{"formula": "a-Ta₂O₅ with a surface OH coverage of 4.7 per nm²", "case": "reaction [C2H3O2]H* + HfCl4 → [C2H3O2]HfCl3* + HCl at a full inhibitor layer of acetic acid (bound by AcOH + OH* → C2H3O2* + H2O; 3.9 per nm²), slab cell with a surface area of 1.27 nm²", "xc": "r2SCAN+rVV10", "remark": "not checked against measurements; one patch of a glass that a learned potential made; the slab has a lower form", "reaction energy to the adsorbed products, relative to the separated reactants [eV]": -0.78, "ΔEr for non-interacting reactants going to non-interacting products [eV]": -0.46}
{"formula": "zinc-blende Si₀.₅Ge₀.₅", "case": "cadmium on the silicon site (Cd_Si), ordered compound, not a random alloy, M_tot(q = -1) = 1 μB, M_tot(q = -2) = 0 μB", "xc": "HISS + one-dimensional multiphonon theory with HSE06 coupling", "remark": "from an extrapolated curve; other routes probably dominate; such values missed their lab check badly, and real capture can be far faster", "electron capture cross-section σn at 300 K via direct multiphonon emission, defect charge q = -1 before capture [cm²]": 6.1e-21, "hole capture cross-section σp at 300 K via direct multiphonon emission, defect charge q = -2 before capture [cm²]": 5.1e-20}
{"formula": "TiSi₂", "sg": "Fddd, No. 70", "case": "C54 structure, axes b < a < c, in compression along [001], other stresses relaxed", "xc": "r²SCAN", "remark": "not checked against measurements; approximate; only a few wavevectors were tested", "ideal strength (true stress, limited by elastic instability) [GPa]": 79.4, "critical engineering compressive strain εc for the first lattice instability [%]": 14.5}
{"formula": "unmodified copper (111)", "case": "ordered monolayer of C6H6O (R-OH → RO* + ½ H2, R = phenyl), 3.64 molecules/nm², 1 per cell", "xc": "optB88-vdW on rev-vdW-DF2 geometries", "remark": "not checked against measurements", "SAM formation energy per molecule vs the unfunctionalized surface and gas-phase precursor (negative if exothermic) [eV]": -0.65}